1. 4H-SiC, substitutional Sb on the C site (Sb_C), polytype 4H, hexagonal C lattice position, uncharged, 1 unpaired e⁻, defects at 1E20/cm³, mean over directions: r²SCAN + T-matrix and Boltzmann transport (remark: this method missed its lab check; leaves out scattering by the defect's spin or reorientation) lattice thermal conductivity at 300 K with a boundary scattering length of 20 nm 24.0 W/(m·K), lattice thermal conductivity at 300 K with a boundary scattering length of 100 nm 48.8 W/(m·K), lattice thermal conductivity at 300 K with a boundary scattering length of 1000 nm 77.0 W/(m·K)